Computed values

Calculations on Ca2MnCuSi2 (P4/nmm, #129) (pair: Cu Mn) with a learned potential yield a cost of the cheapest exchange of two atoms by a learned potential of 0.11 eV and a height of the lowest other order in a small cell by a learned potential of -11 meV per atom.

With a learned potential, we obtain for NaYCu2O4 (P4/mmm) (pair: Na Y) a cost of the cheapest exchange of two atoms by a learned potential of 0.86 eV and a height of the lowest other order in a small cell by a learned potential of 8 meV per atom.